Relaxed structures from a DFT study of the etch step (*N)2(*NH)Si(NH2) + HF(g) → (*N)(*NH)SiF(NH2) + *NH (HF breaking the Si-N back bond (to *N), with a neighbouring group of the surface as the proton's relay) on amorphous Si3N4 with 4.3 NH2 and 4.3 NH per nm²

They can include metastable forms, forms that only their symmetry keeps from distorting, and reference structures, such as a clean host or a free molecule. Many lattices were held, and may come from another functional. Learned potentials proposed many of the starting structures, and made any amorphous part.

A slab (1 F, 29 H, 46 N and 31 Si atoms), relaxed in r2SCAN+rVV10 with the first 39 atoms held:
107
Lattice="10.7284 0 0 0.5929 10.8538 0 0 0 22.5" pbc="T T F"
H 2.188 4.547 6
H 5.754 2.33 6.18
H 10.494 4.261 6.169
H 3.997 7.335 6.398
H 6.981 8.052 6.418
H 3.483 2.948 6.589
H 6.258 10.457 6.727
H 5.228 4.859 6.786
Si 1.007 4.577 6.898
H 1.956 8.568 7.009
H 10.335 1.802 7.179
N 3.734 6.919 7.282
Si 5.192 1.868 7.478
N 3.711 2.662 7.536
N 8.811 6.255 7.483
H 2.967 10.382 7.474
N 5.474 0.144 7.553
H 8.732 0.884 7.606
H 11.187 8.916 7.608
N 0.959 6.191 7.706
Si 7.428 7.49 7.714
N 8.138 0.096 7.828
Si 4.791 5.75 7.882
Si 2.231 7.385 7.867
N 10.335 8.554 8.019
N 1.193 3.546 8.275
Si 10.277 6.88 8.401
N 3.258 10.443 8.433
Si 10.619 2.415 8.501
N 6.178 6.616 8.522
Si 6.697 0.455 8.707
N 6.376 2.136 8.839
Si 2.889 3.427 8.774
Si 9.291 9.658 8.783
Si 8.696 4.95 8.914
N 7.897 8.588 8.904
N 9.094 3.269 8.985
N 3.942 4.813 9.137
N 2.371 7.853 9.543
Si 2.23 0.79 9.617
N 0.514 1.139 9.575
Si 3.466 9.254 9.63
Si 7.532 3.033 9.787
N 9.806 5.944 9.781
N 7.254 4.732 9.861
N 3.075 2.244 10.011
N 4.956 8.629 10.044
Si 6.626 8.9 10.041
Si 6.424 6.191 10.213
N 7.041 10.534 10.343
N 9.594 10.561 10.329
Si 3.942 5.052 10.836
N 3.325 10.531 10.814
Si 10.489 0.273 10.922
Si 1.95 7.05 11.09
N 7.04 7.572 11.077
N 8.077 2.544 11.344
N 2.324 5.338 11.281
N 5.017 6.251 11.253
Si 10.04 5.735 11.447
Si 8.335 10.397 11.508
N 4.649 3.726 11.623
Si 4.665 7.898 11.639
N 0.895 9.667 11.623
Si 3.63 2.405 11.656
N 11.087 7.059 11.714
N 10.611 4.139 11.845
H 7.318 2.57 12.016
N 2.983 7.966 12.165
N 10.496 1.35 12.31
Si 9.538 2.826 12.277
N 8.884 8.898 12.348
Si 4.186 10.586 12.29
N 4.522 1.138 12.381
Si 1.516 4.278 12.431
Si 10.547 8.557 12.38
H 5.077 3.992 12.501
N 8.719 6.019 12.5
Si 7.886 7.499 12.547
N 2.214 2.678 12.614
N 5.2 9.227 12.627
N 7.265 0.385 12.948
Si 2.023 9.295 12.879
H 8.633 5.314 13.234
Si 1.25 1.388 13.266
N 2.818 10.743 13.38
Si 5.808 1.093 13.477
H 5.343 9.062 13.616
H 7.813 0.011 13.718
F 6.121 2.645 13.838
N 8.941 3.281 13.839
N 0.725 8.739 13.878
N 1.701 5.024 13.968
H 1.556 6.025 14.006
N 7.012 7.498 14.029
H 8.1 2.839 14.182
H 9.664 3.25 14.55
H 7.016 6.657 14.587
H 0.786 8.036 14.601
H 7.03 8.319 14.615
H 1.283 4.566 14.767
N 5.326 0.308 14.924
N 0.78 1.902 14.854
H 4.4 0.515 15.276
H 0.133 1.272 15.318
H 1.57 2.05 15.474
H 5.977 0.214 15.69

A slab (1 F, 29 H, 46 N and 31 Si atoms), relaxed in r2SCAN+rVV10 with the first 39 atoms held:
107
Lattice="10.7284 0 0 0.5929 10.8538 0 0 0 22.5" pbc="T T F"
H 2.188 4.547 6
H 5.754 2.33 6.18
H 10.494 4.261 6.169
H 3.997 7.335 6.398
H 6.981 8.052 6.418
H 3.483 2.948 6.589
H 6.258 10.457 6.727
H 5.228 4.859 6.786
Si 1.007 4.577 6.898
H 1.956 8.568 7.009
H 10.335 1.802 7.179
N 3.734 6.919 7.282
Si 5.192 1.868 7.478
N 3.711 2.662 7.536
N 8.811 6.255 7.483
H 2.967 10.382 7.474
N 5.474 0.144 7.553
H 8.732 0.884 7.606
H 11.187 8.916 7.608
N 0.959 6.191 7.706
Si 7.428 7.49 7.714
N 8.138 0.096 7.828
Si 4.791 5.75 7.882
Si 2.231 7.385 7.867
N 10.335 8.554 8.019
N 1.193 3.546 8.275
Si 10.277 6.88 8.401
N 3.258 10.443 8.433
Si 10.619 2.415 8.501
N 6.178 6.616 8.522
Si 6.697 0.455 8.707
N 6.376 2.136 8.839
Si 2.889 3.427 8.774
Si 9.291 9.658 8.783
Si 8.696 4.95 8.914
N 7.897 8.588 8.904
N 9.094 3.269 8.985
N 3.942 4.813 9.137
N 2.371 7.853 9.543
Si 2.232 0.788 9.616
N 0.514 1.132 9.566
Si 3.469 9.255 9.631
Si 7.532 3.032 9.788
N 9.806 5.942 9.785
N 7.255 4.732 9.864
N 3.067 2.242 10.006
N 4.959 8.629 10.048
Si 6.63 8.903 10.044
Si 6.424 6.193 10.213
N 7.044 10.537 10.344
N 9.594 10.565 10.331
Si 3.943 5.055 10.837
N 3.334 10.532 10.814
Si 10.498 0.261 10.912
Si 1.946 7.051 11.092
N 7.05 7.571 11.074
N 8.087 2.552 11.35
N 2.321 5.337 11.281
N 5.02 6.254 11.257
Si 10.036 5.737 11.452
Si 8.336 10.416 11.514
Si 3.637 2.401 11.646
N 4.649 3.72 11.591
Si 4.661 7.901 11.641
N 0.899 9.655 11.611
N 11.083 7.058 11.726
N 10.605 4.152 11.88
H 7.334 2.635 12.029
N 2.983 7.963 12.166
N 10.52 1.341 12.293
Si 9.564 2.805 12.262
Si 4.2 10.592 12.295
N 4.533 1.143 12.376
H 5.184 3.915 12.43
Si 1.528 4.278 12.443
Si 10.545 8.563 12.386
N 8.88 8.91 12.359
N 8.707 6.023 12.501
Si 7.88 7.513 12.549
N 2.223 2.679 12.613
N 5.205 9.224 12.635
Si 2.027 9.297 12.873
N 7.278 0.413 12.957
Si 1.268 1.379 13.267
H 8.62 5.362 13.265
N 2.825 10.737 13.369
Si 5.826 1.159 13.481
H 5.317 9.033 13.624
H 8.316 10.786 13.735
N 8.984 3.132 13.884
N 0.726 8.754 13.875
N 6.071 2.744 14.045
N 1.726 5.007 13.985
N 7.017 7.507 14.038
H 1.554 5.999 14.07
H 6.988 3.154 14.199
H 8.693 2.267 14.333
H 9.756 3.471 14.452
H 5.337 3.214 14.556
H 6.985 6.655 14.579
H 0.78 8.076 14.621
H 7.069 8.312 14.645
F 5.362 0.25 14.737
H 1.417 4.498 14.801
N 0.817 1.867 14.868
H 0.124 1.261 15.298
H 1.62 1.882 15.489

A slab (1 F, 29 H, 46 N and 31 Si atoms), relaxed in r2SCAN+rVV10 with the first 39 atoms held:
107
Lattice="10.7284 0 0 0.5929 10.8538 0 0 0 22.5" pbc="T T F"
H 2.188 4.547 6
H 5.754 2.33 6.18
H 10.494 4.261 6.169
H 3.997 7.335 6.398
H 6.981 8.052 6.418
H 3.483 2.948 6.589
H 6.258 10.457 6.727
H 5.228 4.859 6.786
Si 1.007 4.577 6.898
H 1.956 8.568 7.009
H 10.335 1.802 7.179
N 3.734 6.919 7.282
Si 5.192 1.868 7.478
N 3.711 2.662 7.536
N 8.811 6.255 7.483
H 2.967 10.382 7.474
N 5.474 0.144 7.553
H 8.732 0.884 7.606
H 11.187 8.916 7.608
N 0.959 6.191 7.706
Si 7.428 7.49 7.714
N 8.138 0.096 7.828
Si 4.791 5.75 7.882
Si 2.231 7.385 7.867
N 10.335 8.554 8.019
N 1.193 3.546 8.275
Si 10.277 6.88 8.401
N 3.258 10.443 8.433
Si 10.619 2.415 8.501
N 6.178 6.616 8.522
Si 6.697 0.455 8.707
N 6.376 2.136 8.839
Si 2.889 3.427 8.774
Si 9.291 9.658 8.783
Si 8.696 4.95 8.914
N 7.897 8.588 8.904
N 9.094 3.269 8.985
N 3.942 4.813 9.137
N 2.371 7.853 9.543
Si 2.23 0.79 9.617
N 0.513 1.139 9.576
Si 3.467 9.254 9.63
Si 7.532 3.033 9.787
N 9.806 5.944 9.781
N 7.254 4.732 9.861
N 3.074 2.244 10.011
N 4.956 8.628 10.044
Si 6.626 8.9 10.04
Si 6.424 6.191 10.212
N 7.041 10.534 10.344
N 9.594 10.559 10.329
Si 3.942 5.052 10.836
N 3.325 10.531 10.814
Si 10.488 0.272 10.923
Si 1.95 7.05 11.09
N 7.042 7.572 11.076
N 8.079 2.543 11.342
N 2.324 5.338 11.281
N 5.017 6.251 11.253
Si 10.04 5.735 11.447
Si 8.335 10.395 11.508
N 4.649 3.725 11.622
Si 4.664 7.898 11.639
N 0.895 9.667 11.624
Si 3.631 2.405 11.656
N 11.087 7.059 11.714
N 10.611 4.139 11.843
H 7.321 2.549 12.015
N 2.982 7.966 12.165
N 10.496 1.35 12.31
Si 9.538 2.826 12.276
Si 4.186 10.586 12.29
N 4.522 1.138 12.382
Si 1.516 4.278 12.43
Si 10.546 8.556 12.381
N 8.884 8.898 12.35
H 5.08 3.991 12.5
N 8.72 6.019 12.5
Si 7.886 7.498 12.547
N 2.214 2.678 12.614
N 5.2 9.227 12.627
N 7.266 0.388 12.946
Si 2.023 9.295 12.879
H 8.636 5.314 13.235
Si 1.25 1.388 13.266
N 2.818 10.743 13.381
Si 5.807 1.09 13.478
H 5.344 9.062 13.615
H 7.825 0.029 13.715
F 6.117 2.642 13.845
N 8.941 3.282 13.837
N 0.725 8.739 13.879
N 1.697 5.024 13.969
H 1.546 6.023 14.005
N 7.01 7.496 14.028
H 8.096 2.848 14.179
H 9.662 3.244 14.551
H 7.012 6.653 14.584
H 0.787 8.036 14.602
H 7.033 8.316 14.617
H 1.273 4.564 14.764
N 5.325 0.298 14.921
N 0.781 1.903 14.855
H 4.408 0.514 15.289
H 0.138 1.27 15.321
H 1.571 2.057 15.472
H 5.984 0.167 15.675

A slab (1 F, 29 H, 46 N and 31 Si atoms), relaxed in r2SCAN+rVV10 with the first 39 atoms held:
107
Lattice="10.7284 0 0 0.5929 10.8538 0 0 0 22.5" pbc="T T F"
H 2.188 4.547 6
H 5.754 2.33 6.18
H 10.494 4.26 6.169
H 3.997 7.335 6.398
H 6.981 8.052 6.418
H 3.483 2.948 6.589
H 6.258 10.457 6.727
H 5.228 4.858 6.786
Si 1.007 4.578 6.898
H 1.956 8.568 7.009
H 10.335 1.802 7.178
N 3.734 6.919 7.282
Si 5.192 1.868 7.478
N 3.711 2.662 7.536
N 8.811 6.255 7.483
H 2.967 10.382 7.474
N 5.474 0.144 7.553
H 8.732 0.884 7.606
H 11.187 8.916 7.608
N 0.959 6.191 7.706
Si 7.428 7.49 7.714
N 8.138 0.096 7.828
Si 4.791 5.75 7.882
Si 2.231 7.385 7.867
N 10.335 8.554 8.019
N 1.193 3.546 8.276
Si 10.277 6.88 8.401
N 3.258 10.443 8.433
Si 10.619 2.415 8.501
N 6.178 6.616 8.522
Si 6.696 0.455 8.708
N 6.376 2.136 8.84
Si 2.89 3.427 8.774
Si 9.291 9.658 8.783
Si 8.696 4.95 8.914
N 7.897 8.588 8.904
N 9.094 3.269 8.985
N 3.942 4.813 9.137
N 2.371 7.853 9.543
Si 2.235 0.789 9.623
N 0.517 1.139 9.577
Si 3.467 9.255 9.626
Si 7.532 3.032 9.788
N 9.806 5.943 9.782
N 7.256 4.733 9.865
N 3.077 2.244 10.011
N 4.953 8.612 10.011
Si 6.619 8.905 10.035
Si 6.422 6.19 10.211
N 7.041 10.533 10.341
N 9.596 10.557 10.328
Si 3.943 5.049 10.837
N 3.344 10.529 10.817
Si 10.489 0.276 10.922
Si 1.952 7.048 11.084
N 7.028 7.578 11.083
N 8.086 2.539 11.337
N 2.324 5.336 11.276
N 5.019 6.25 11.261
Si 10.049 5.735 11.447
Si 8.337 10.397 11.505
N 4.653 3.724 11.619
Si 4.655 7.904 11.613
N 0.902 9.671 11.619
Si 3.638 2.4 11.657
N 11.094 7.06 11.708
N 10.614 4.14 11.85
H 7.33 2.5 12.01
N 2.983 7.968 12.154
N 10.494 1.352 12.31
Si 9.538 2.827 12.279
Si 4.197 10.591 12.308
N 4.535 1.141 12.384
Si 1.522 4.274 12.43
Si 10.56 8.557 12.376
N 8.899 8.898 12.351
H 5.096 3.978 12.493
N 8.739 6.039 12.508
Si 7.897 7.511 12.531
N 2.217 2.675 12.612
N 5.191 9.222 12.603
N 7.262 0.39 12.934
Si 2.031 9.3 12.874
H 8.597 5.315 13.214
Si 1.249 1.389 13.269
N 2.817 10.747 13.379
Si 5.815 1.089 13.501
H 5.639 9.043 13.495
H 7.85 0.094 13.709
N 8.922 3.287 13.829
F 6.063 2.644 13.882
N 0.736 8.735 13.873
N 1.721 5.022 13.965
H 1.564 6.02 14.009
N 7.01 7.614 14.034
H 8.089 2.84 14.186
H 6.401 6.824 14.226
H 9.637 3.303 14.548
H 0.804 8.03 14.594
H 1.331 4.553 14.772
H 7.636 7.709 14.827
N 0.764 1.9 14.851
N 5.485 0.336 14.992
H 6.338 10.224 15.127
H 10.793 1.303 15.281
H 4.645 0.556 15.506
H 1.538 1.992 15.501
